Computed values

Task: estimate the r²SCAN result for α-phase Ga2O3 (R-3c) where Ce occupies 1.56% of the Ga sites, dopant density 6.5 × 10²⁰ cm⁻³ (periodic neutral impurities, r2SCAN lattice of the undoped host, spin-orbit coupling neglected) (remark: not checked against measurements; dopant states pin the Fermi level, so the carrier count is an estimate).
Answer: mean energy of the second-lowest minority-spin Ce f level in the conduction band (above the valence band edge) 6.45 eV, bottom of the second-lowest minority-spin Ce f level in the conduction band (above the valence band edge) 6.37 eV, top of the second-lowest minority-spin Ce f level in the conduction band (above the valence band edge) 6.53 eV, filling of the second-lowest minority-spin Ce f level in the conduction band 0.0 % and share on Ce of the second-lowest minority-spin Ce f level in the conduction band 68 %